When V$_{3}$CAs (Cmcm) is calculated with PBE, the ΔE$_{f}$ is -0.5 eV per atom. When Ga$_{2}$Ni$_{3}$Mo$_{4}$ (I4/mmm) is calculated with PBE, the ΔE$_{f}$ is -0.1 eV per atom. We ran r2SCAN on Ti6MoIr (I4/mmm) and found that its ΔE$_{f}$ is -0.3 eV per atom. We ran r2SCAN on RbMoO$_{5}$PCl (P4/nmm) and found that its ΔE$_{f}$ is -2.2 eV per atom. When CuTiCl6 (P-421m) is calculated with r2SCAN+U+rVV10, the ΔE$_{f}$ is -1.3 eV per atom. When Na3CrO4 (I-42m) is calculated with r2SCAN+U, the ΔE$_{f}$ is -1.9 eV per atom. When Ni$_{2}$K$_{8}$Se$_{2}$Cl$_{7}$ (I4/mmm) is calculated with r2SCAN, the ΔE$_{f}$ is -1.8 eV per atom. When Cs$_{2}$GeI$_{2}$Br$_{4}$ (C2/m) is calculated with HSEsol, the ΔE$_{f}$ is -1.1 eV per atom.